Task: estimate the optPBE-vdW result for the neutral C interstitial in Al₂Pd₃Y (P6₃/mmc) (supercell of 36 atoms).
Answer: average DOS within approximately ±0.4 eV of the Fermi level 0.442 states/eV per atom